First-principles data

formula, case, theory, remark, length of the activated jump [Å], maximum net host-atom displacement Δr_max for the jump [Å], "diffusion barrier of that individual hop from its less stable site, with coarser settings [eV]", "migration energy E_m for that individual jump from its deeper side, computed with coarser settings [eV]"
porous low-k organosilicate glass (SiCOH) with two methyl groups per three Si atoms (simulated as Si27C18O45H54), "one CH4 molecule, at one cell's bottleneck, centred 2.66 Å from the nearest atom of the undisturbed glass, closest contact H to H 2.25 Å", r2SCAN+rVV10, "the glass is a bond-switching model; one of the path's saddles is unconfirmed, so the barrier may be too low", 2.5, 0.1, 0.03, 0.05
amorphous SiO2 with one OH group to six Si (modelled as Si36O75H6), "one He atom, at one cell's bottleneck, in a ring of 11 Si and 11 O atoms, centred 1.54 Å from the nearest atom of the undisturbed glass, closest contact He to H 1.78 Å", r2SCAN+rVV10, the glass is a bond-switching model, 3.1, 0.3, 0.03, 0.23
amorphous SiBCN with 8% H (modelled as Si28B24N54C8H10), "one triplet O2 molecule, at one cell's bottleneck, in a ring of 5 Si, 4 B, 1 C and 8 N atoms, centred 1.67 Å from the nearest atom of the undisturbed glass, closest contact O to H 1.85 Å", r2SCAN+rVV10, "the glass is a bond-switching model; the search can miss sites where the gas takes an electron or reacts; for the intact gas, which may also react with the glass; another electronic state may be lower", 6.8, 0.1, 0.62, 0.68
normal-density SiO2 continuous random network generated by bond switching, "one CH4 molecule, at one cell's bottleneck, in a ring of 7 Si and 7 O atoms, centred 2.23 Å from the nearest atom of the undisturbed glass, closest contact H to O 1.95 Å", r2SCAN+rVV10, the glass is a bond-switching model, 3.8, 0.4, 0.79, 0.81
amorphous Si40O40N18C10H14 cell representing SiOCN with 11 at.% H, "one CH4 molecule, at one cell's bottleneck, in a ring of 9 Si, 2 C, 4 N and 3 O atoms, centred 1.66 Å from the nearest atom of the undisturbed glass, closest contact H to H 1.79 Å", r2SCAN+rVV10, the glass is a bond-switching model, 3.5, 1.9, 0.17, 1.58
phosphosilicate glass (PSG) with P:Si = 1:8 (Si32P4O74 model), "one HCl molecule, at one cell's bottleneck, in a ring of 9 Si, 1 P and 10 O atoms, centred 2.23 Å from the nearest atom of the undisturbed glass, closest contact H to O 2.14 Å", r2SCAN+rVV10, "the glass is a bond-switching model; for the intact gas, which may also react with the glass", 4.3, 0.5, 0.25, 1.35
Si44N62H26 supercell representing amorphous SiN:H with 20 at% H, "one N2 molecule, at one cell's bottleneck, in a ring of 7 Si and 7 N atoms, centred 1.82 Å from the nearest atom of the undisturbed glass, closest contact N to H 2.21 Å", r2SCAN+rVV10, "the glass is a bond-switching model; for the intact gas, which may also react with the glass", 5.9, 0.9, 1.31, 2.03
hydrogenated amorphous carbon (a-C:H) with 36% H (modelled as C96H54), "one Ar atom, at one cell's bottleneck, centred 1.6 Å from the nearest atom of the undisturbed glass, closest contact Ar to H 2.04 Å", r2SCAN+rVV10, the glass is a bond-switching model, 3.5, 0.9, 0.36, 1.97
amorphous hydrogenated silicon carbide (a-SiC:H) containing 42 at.% hydrogen (Si40C44H60 model), "one HF molecule, at one cell's bottleneck, centred 1.34 Å from the nearest atom of the undisturbed glass, closest contact H to H 1.24 Å", r2SCAN+rVV10, the glass is a bond-switching model, 2.9, 1.4, 0.05, 0.53
OSG (SiCOH) with one methyl group per three Si atoms (modeled as Si30C10O55H30), "one triplet O2 molecule, at one cell's bottleneck, in a ring of 11 Si and 11 O atoms, centred 1.31 Å from the nearest atom of the undisturbed glass, closest contact O to H 2.35 Å", r2SCAN+rVV10, the glass is a bond-switching model; the search can miss sites where the gas takes an electron or reacts, 4.1, 1.4, 0.02, 0.50
amorphous Si36F8O68 representing fluorosilicate glass (SiOF) with 7 at.% F, "one N2 molecule, at one cell's bottleneck, in a ring of 8 Si and 8 O atoms, centred 2.42 Å from the nearest atom of the undisturbed glass, closest contact N to O 2.73 Å", r2SCAN+rVV10, the glass is a bond-switching model, 4.5, 0.3, 0.10, 0.56
amorphous sp²-BN, "one NH3 molecule, at one cell's bottleneck, in a ring of 8 B and 8 N atoms, centred 2.24 Å from the nearest atom of the undisturbed glass, closest contact H to N 2.07 Å", r2SCAN+rVV10, "the glass is a bond-switching model; for the intact gas, which may also react with the glass; a lower path may be missing", 2.8, 0.4, 0.73, 1.42
"amorphous Si46N32C26H28 (SiCN:H, [H] = 21 at.%)", "one NH3 molecule, at one cell's bottleneck, in a ring of 11 Si, 5 C and 6 N atoms, centred 1.79 Å from the nearest atom of the undisturbed glass, closest contact H to N 1.85 Å", r2SCAN+rVV10, "the glass is a bond-switching model; for the intact gas, which may also react with the glass", 6.0, 1.2, 1.66, 2.04
non-crystalline silicon oxycarbide containing 9 atom % C but no H (simulation cell Si42C10O64), "one Ar atom, at one cell's bottleneck, in a ring of 9 Si and 9 O atoms, centred 2.46 Å from the nearest atom of the undisturbed glass, closest contact Ar to O 2.61 Å", r2SCAN+rVV10, the glass is a bond-switching model, 5.3, 0.0, 0.64, 0.76
hydrogenated amorphous silicon carbonitride (SiCN:H) with 39% H (modelled as Si36N22C28H54), "one CO molecule, at one cell's bottleneck, centred 2 Å from the nearest atom of the undisturbed glass, closest contact C to H 2.14 Å", r2SCAN+rVV10, "the glass is a bond-switching model; for the intact gas, which may also react with the glass", 4.9, 0.8, 0.36, 0.47
amorphous HfSiO4, "one triplet O2 molecule, at one cell's bottleneck, in a ring of 3 Hf, 4 Si and 7 O atoms, centred 1.88 Å from the nearest atom of the undisturbed glass, closest contact O to O 2.37 Å", r2SCAN+rVV10, a learned potential made the glass; bonds of the glass change; the search can miss sites where the gas takes an electron or reacts; the energy may include a settling of the glass, 6.9, 0.4, 0.95, 1.56